Computed values

crystal	space group	case	theory	remark	result
Fe2 Mn1 Ta3	P4/mmm	-	LDA (VWN)	-	spin polarisation near the Fermi level 60.08 %
In3N2As	I-4m2	-	GGA-PBEsol	-	formation energy 0.10 eV atom⁻¹
Pu	I4/mmm	-	AM05	-	density of states N(E) averaged over approximately EF ± 0.4 eV 2.931 states/eV per atom; largest local magnetic moment (spin contribution) 3.968 Bohr magnetons
Ca1 Ni1 O2	P4/mmm	at 8 GPa	r²SCAN	doubtful: the run may have ended in a false, metastable or unconverged electronic or spin state	net spin moment 0.09 Bohr magnetons per atom
Ag1 Al5 Cu1 Pt1	P3m1	-	r²SCAN	-	formation energy -0.34 eV atom⁻¹
D022 ZrAl3	-	-	GGA-PBEsol	-	bulk modulus 108 GPa
Ca2ScFe3O8	Cm	-	GGA-PBEsol	-	theoretical band gap 0.00 eV
Cu4 Zn3	Immm	-	r²SCAN	-	lattice constant a 2.652 angstrom; lattice constant b 3.514 angstrom; unit cell dimension c 18.47 angstrom; mass per unit volume 8.688 g/cm³; nearest-neighbor distance averaged over all atoms 2.555 angstrom; minimum first-shell distance around Zn 2.544 angstrom